Formula; Space group; Method; Cell volume per atom [Å^3/atom]
orthorhombic copper gallium telluride; Pna21, #33; r2SCAN; 27.3
tetragonal Na3Mn4N4; P4/mmm, #123; r2SCAN; 14.0
tetragonal La2MgHfO6; I4/m, #87; PBE; 13.3
trigonal Be5Si5C6N2; P3m1, #156; r2SCAN; 8.7